Calculated properties

With r2SCAN meta-GGA, we obtain for Pd6LaAs4 (P-6m2, #187) an average La Bader charge of 1.61 e, an average Pd Bader charge of -0.16 e and an average As Bader charge of -0.17 e.
With r2SCAN meta-GGA, we obtain for Hf2TiPd2Al5 (P4/mbm) an average Hf Bader charge of 1.41 e, an average Ti Bader charge of 0.84 e, an average Pd Bader charge of -2.88 e and an average Al Bader charge of 0.42 e.